DFT results

When Ga substituting for Pt in Pt2Ni3 [I4/mmm] (1 in 10) is calculated with r2SCAN, the a is 2.663 Å, the unit-cell edge length c is 17.69 Å, the average bond length at the dopant site (12 nearest neighbors) is 2.691 Å and the volume change per atom is -0.462 %.

When Li3AsSSe3 [Cm, monoclinic] is calculated with HSE06, the a is 8.270 Å, the lattice constant b is 8.296 Å, the unit-cell edge length c is 6.715 Å, the mass density is 3.298 g/cc, the average nearest-neighbor distance ⟨d_NN⟩ is 2.329 Å and the average distance between As and its 4 nearest neighbours is 2.285 Å.

We ran r2SCAN on a substitutional Cl impurity at the N site in θ-TaN (1 in 18) and found that its a is 2.959 Å, its unit-cell edge length c is 2.907 Å, its average bond length at the dopant site (6 nearest neighbors) is 2.345 Å and its volume change per atom is 2.332 %.

When a substitutional Ag impurity at the In site (14-fold site) in SrCaLa2In4 [R-3m, rhombohedral] (1 in 16) is calculated with r2SCAN, the a is 5.577 Å, the unit-cell edge length c is 27.40 Å, the average bond length at the dopant site (14 nearest neighbors) is 3.634 Å and the volume change per atom is -0.694 %.